amorphous InGaZnO4 (cooled at 270 K/ps), O atom (bonded to 1 In, 1 Ga and 1 Zn; 2.75 Å from the defect) at an O vacancy holding one H (charge -1; as H on metal; the missing O was bonded to 1 In, 1 Ga and 2 Zn; nearest metals Zn at 1.7 Å, Zn at 1.8 Å, Ga at 1.8 Å, In at 2.6 Å and Zn at 3.3 Å) / r2SCAN (remark: not checked against measurements; a learned potential made the glass; it may ionize in a larger cell; metals trap two of the electrons, and in HSE06 such forms are almost never as stable as charge +1; without the cell's charged background, about 0.2 eV higher per unit of positive charge; with the core hole its sign may differ) / initial-state oxygen 1s core-electron binding energy minus its mean value in the film without defects: 0.08 eV / initial-state O 1s core-level shift (CLS) from the same atom's binding energy in the pristine structure: -0.15 eV